Computed values

| formula | case | functional | remark | barrier for the same area of wall without the defect [eV] |
|---|---|---|---|---|
| polar orthorhombic Pca2₁ HfO2 with Y on an Hf site paired with a vacant O site at the 180° domain wall on (100) | no sign change of the tetragonal X2⁻ mode, polar layers in register, net charge +1, defect at fractional positions (0, 0, 0) and (0.25, -0.25, -0.25) of the nonpolar parent, O site with CN = 3, wall area 51 Å² per defect, wall migration by the shift-inside path (O stays in its cation tetrahedron) | LDA on r2SCAN+rVV10 geometries | not checked against measurements; depends on the cell's width | 0.316 |
| Al in place of Hf at the 180° domain wall on (010) in polar orthorhombic (Pca21) Hf0.5Zr0.5O2 | with the tetragonal pattern kept and the polar layers in register, cations ordered in planes that alternate along c, charge -1, defect at (0, 0, 0) of the non-polar parent's cell, one defect per 53 Å² of wall, wall moving with oxygen staying in its cation tetrahedron | LDA on r2SCAN+rVV10 geometries | not checked against measurements | 0.080 |
| a proton bound to O at the 180° domain wall on (100) in polar orthorhombic (Pca21) HfO2 | with the tetragonal pattern reversed and the polar layers in register, charge +1, defect at (0.25, 0.25, 0.25) of the non-polar parent's cell, 4-fold O site, one defect per 51 Å² of wall, wall moving with oxygen crossing the cation plane | r2SCAN+rVV10 | not checked against measurements | 0.097 |
| Fe in place of Ti paired with a vacancy of O at the head-to-tail 90° domain wall on (101) in tetragonal PbTiO3 | charge +1, defect at (0.5, 0.5, 0.5) and (0.5, 0, 0.5) of the non-polar parent's cell, one defect per 89 Å² of wall | PBEsol on r2SCAN+rVV10 geometries | not checked against measurements; a lower bound | 0.047 |